First-principles data

HfO₂(100) thin-film capacitor (tetragonal P42/nmc phase, Ir(110) electrodes, short-circuited), 8 cation planes thick, clamped to the polar phase's lattice, pseudocubic indices, fourfold axis in the plane along the polar phase's long axis, fcc Ir strained to fit the film, abrupt single-domain model, at the wider of its two interfaces; r²SCAN+rVV10 (remark: not checked against measurements; the film reconstructed here); density of atomic contacts across the interface between film-side O and electrode-side Ir 7.6 per nm²; shortest O(film)–Ir(electrode) distance 1.99 angstrom; ⟨d⟩ of O(film)–Ir(electrode) contacts 2.04 angstrom; density of atomic contacts across the interface between film-side Hf and electrode-side Ir 15.3 per nm²; shortest Hf(film)–Ir(electrode) distance 2.78 angstrom; ⟨d⟩ of Hf(film)–Ir(electrode) contacts 3.15 angstrom